Computed values

Crystal, Symmetry, Case, Theory, Remark, Result
Sn₂Pb₃Se₄Te (112̄0) surface, "R3m, no. 160", 4.3 Å thin film, r²SCAN+rVV10, -, electron affinity 3.39 eV
D019 WIr3, P63/mmc, -, rev-vdW-DF2, -, DOS near EF (about ±0.4 eV) 0.572 states/eV per atom
MnYC₂ (112̄0) surface, "P6₃/mmc, no. 194", 8.4 Å thin film, HISS, doubtful, vacuum work function 2.57 eV
BiCu₄In₄Sb₃, "P4̄3m, no. 215", -, r²SCAN, doubtful, DOS near EF (about ±0.4 eV) 0.460 states/eV per atom
Fe5Al8, I-43m, "Pd substituting for Al (12-fold site), 1 in 16", r²SCAN, -, energy of substitution -0.39 eV
La₈SiSb₅, "I4̄, no. 82", -, r²SCAN, -, unit-cell edge length a 9.637 Å; lattice parameter c 9.714 Å
4H-cadmium bromide, -, "two-dimensional crystal, 4L", HSE06+D3, -, average nearest-neighbor distance 2.792 Å; thickness d from the bottommost to the topmost atom 22.53 Å; average layer-to-layer distance 6.470 Å
Ti6Ni7, R-3m, "neutral Ti vacancy (15-fold site), 52-atom cell, Ti-rich", GAM, doubtful: it includes the strain energy of another functional's geometry, defect formation enthalpy ΔHf 3.80 eV
CrRu5Si4, P4/mmm, "neutral Ru vacancy (site 3 of 3), 40-atom cell, from the pure elements", PBEsol, "not the ground state; doubtful: the cells may differ in a second way, such as a distortion that only some of them made, so their differences needn't come from the stated change", defect formation enthalpy ΔHf 2.12 eV
Ni₅Fe₃, "Cmmm, no. 65", "Cu replacing Fe (Cu_Fe) (next to 4 Fe and 8 Ni), substitution level 1/12", r²SCAN+rVV10, doubtful: it includes the strain energy of another functional's geometry, energy of substitution 0.29 eV
Sb₂CrS₆, "P1̄, no. 2", -, rVV10, -, DOS near EF (about ±0.4 eV) 0.351 states/eV per atom; largest local spin magnetic moment μ_spin 2.467 μ_B
BaCuSnSb, Cmcm, "(001) surface, 12.0 Å film", HSE06, doubtful: it includes the strain energy of another functional's geometry, surface energy 0.51 J/m²